First-principles data

1. diamond cubic elemental silicon (Fd-3m), interstitial F complexed with Zn on a lattice site, charge 0, spin 1/2, about Cs symmetry, nucleus: Si with 4 Si at 2.35 to 2.36 Å, 5.77 Å from the atom with the most spin: PBEsol on HSE06 geometries Voronoi spin population of the atom 0.013 electrons